{"formula": "ordered Hf₀.₅Zr₀.₅O₂", "sg": "Pc", "case": "Si_Hf–Sr_Hf pair, polar orthorhombic phase, Hf and Zr in alternate (001) planes, charge -1, spin 1/2, about C1 symmetry, nucleus: Zr with 7 O at 2.06 to 2.34 Å, 2.15 Å from the atom with the most spin", "xc": "r2SCAN on HSE06 geometries", "remark": "this charge is never the stable one; the isotropic part is numerically unsure by about 3 MHz; the isotropic part lacks core polarization; in a test radical the isotropic part was over 25% off the all-electron value", "a_iso(⁹¹Zr) [MHz]": 0.41}
{"formula": "monoclinic O₂Zr", "sg": "P2₁/c", "case": "Al_Zr–Cl_O pair, charge -1, spin 1/2, on the O site with 3 Zr at a mean 2.09 Å, about C1 symmetry, nucleus: Zr with 7 O at 2.05 to 2.31 Å, 5.65 Å from the atom with the most spin", "xc": "PBEsol on HSE06 geometries", "remark": "hardly checked against measurements for such a metal; much of the isotropic part may be the PAW potential's error; the isotropic part is numerically unsure by about 3 MHz; the orbital term is left out, and may be large; the isotropic part lacks core polarization", "a_iso(⁹¹Zr) [MHz]": -6.91}